Simulation summary

According to LDA, the Sr-Mg-Ag-Bi compound SrMgAgBi (space group F-43m) (remark: without LO-TO splitting) has a top optical phonon of 148 cm-1. According to HSE06+D3, InGaSe2 (space group P3m1) (+3% shear strain between [11-20] and [0001]) (remark: without LO-TO splitting) has a top optical phonon of 272 cm-1.